hydrogen interstitial in a-In2O3
functional: HISS
remark: a learned potential made the glass; not checked against measurements; leaves out levels buried in the valence band; some of its traps are shallow in r2SCAN, and may ionise in a larger cell
standard deviation over sites of the filled Kohn-Sham defect level (charge -1, as a hydroxyl beside two trapped electrons): 0.41 eV

H_O (one H on an O site) in amorphous In-Ga-Zn oxide with In:Ga:Zn = 5:1:6
functional: HSE06
remark: a learned potential made the glass; not checked against measurements; leaves out levels buried in the valence band; some of its traps are shallow in r2SCAN, and may ionise in a larger cell
standard deviation over sites of the filled Kohn-Sham defect level (charge -1): 0.28 eV

H_i in amorphous InGaZnO4 generated with a cooling rate of 3 K/ps
functional: HSE06 (relaxed in HSE06)
remark: a learned potential made the glass; not checked against measurements; leaves out levels buried in the valence band; some of its traps are shallow in r2SCAN, and may ionise in a larger cell
standard deviation over sites of the filled Kohn-Sham defect level (charge -1, as a hydroxyl beside two trapped electrons): 0.36 eV

H interstitial in amorphous In-Ga-O (In:Ga = 3:1)
functional: r2SCAN
remark: a learned potential made the glass; not checked against measurements; leaves out levels buried in the valence band; some of its traps are shallow in r2SCAN, and may ionise in a larger cell
standard deviation over sites of the filled Kohn-Sham defect level (charge -1, as a hydroxyl beside two trapped electrons): 0.29 eV

oxygen vacancy in 2:1:3 amorphous In-Ga-Zn oxide (In:Ga:Zn cation ratio)
functional: HSE06 (relaxed in HSE06)
remark: a learned potential made the glass; probably too shallow; leaves out levels buried in the valence band; some of its traps are shallow in r2SCAN, and may ionise in a larger cell
standard deviation over sites of the filled Kohn-Sham defect level (charge 0): 0.31 eV

oxygen vacancy (V_O) in amorphous indium zinc oxide with In:Zn = 1:5
functional: DD-PBE0
remark: a learned potential made the glass; may be too deep; leaves out levels buried in the valence band; some of its traps are shallow in r2SCAN, and may ionise in a larger cell
standard deviation over sites of the filled Kohn-Sham defect level (charge 0): 0.40 eV

an O vacancy holding one H in amorphous In-Ga-Zn oxide (In:Ga:Zn = 1:2:1)
functional: HSE06 (relaxed in HSE06)
remark: a learned potential made the glass; not checked against measurements; leaves out levels buried in the valence band; some of its traps are shallow in r2SCAN, and may ionise in a larger cell
standard deviation over sites of the filled Kohn-Sham defect level (charge -1): 0.37 eV

oxygen vacancy in 1:1:4 amorphous In-Ga-Zn oxide (In:Ga:Zn cation ratio)
functional: HISS
remark: a learned potential made the glass; leaves out levels buried in the valence band; some of its traps are shallow in r2SCAN, and may ionise in a larger cell
standard deviation over sites of the filled Kohn-Sham defect level (charge 0): 0.50 eV

H interstitial in amorphous In-Zn-O (In:Zn = 1:1)
functional: HISS
remark: a learned potential made the glass; not checked against measurements; leaves out levels buried in the valence band; some of its traps are shallow in r2SCAN, and may ionise in a larger cell
standard deviation over sites of the filled Kohn-Sham defect level (charge -1, as a hydroxyl beside two trapped electrons): 0.49 eV

oxygen vacancy in 2:1:1 amorphous In-Ga-Zn oxide (In:Ga:Zn cation ratio)
functional: HSE06 (relaxed in HSE06)
remark: a learned potential made the glass; probably too shallow; leaves out levels buried in the valence band; some of its traps are shallow in r2SCAN, and may ionise in a larger cell
standard deviation over sites of the filled Kohn-Sham defect level (charge 0): 0.31 eV

H interstitial in amorphous Ga-Zn-O (Ga:Zn = 1:2)
functional: HISS
remark: a learned potential made the glass; not checked against measurements; leaves out levels buried in the valence band; some of its traps are shallow in r2SCAN, and may ionise in a larger cell
standard deviation over sites of the filled Kohn-Sham defect level (charge -1, as a hydroxyl beside two trapped electrons): 0.52 eV

an O vacancy holding one H in amorphous In-Sn-Zn oxide (In:Sn:Zn = 3:1:2)
functional: DD-PBE0
remark: a learned potential made the glass; not checked against measurements; leaves out levels buried in the valence band; some of its traps are shallow in r2SCAN, and may ionise in a larger cell
standard deviation over sites of the filled Kohn-Sham defect level (charge -1): 0.31 eV